DFT results

## monoclinic Nb12O33W [C2]
hybrid DFT (HSE06) results
theoretical least direct gap: 3.58 eV
theoretical band gap with spin-orbit coupling: 3.44 eV
theoretical least direct gap with spin-orbit coupling: 3.58 eV

## rhombohedral Na4Np3S8Th [R-3m]
DFT (r2SCAN) results
states at Fermi level with spin-orbit coupling: 0.32 per eV per atom

## tetragonal Al2Au2La [P4/nmm]
DFT (r2SCAN) results
formation energy: -0.83 eV/atom

## Na3CoF7 [Cm]
r2SCAN+U results
electron effective mass: 19.00 m_e